{"formula": "(SCl3)2(S2O7)", "sg": "C2", "xc": "r²SCAN+D4", "net spin moment [μB per atom]": 0.00}
{"formula": "CoZnAl", "sg": "Fdd2", "xc": "DFT (r2SCAN)", "net spin moment [μB per atom]": 0.00}
{"formula": "CaMnRh2O6 (calcium manganese rhodium oxide)", "sg": "P63/mcm, hexagonal", "xc": "r²SCAN+U", "net spin moment [μB per atom]": 0.00}
{"formula": "LiVO2 (lithium vanadium oxide)", "sg": "Cm, monoclinic", "xc": "DFT (r2SCAN)", "enthalpy of formation [eV/atom]": -2.48}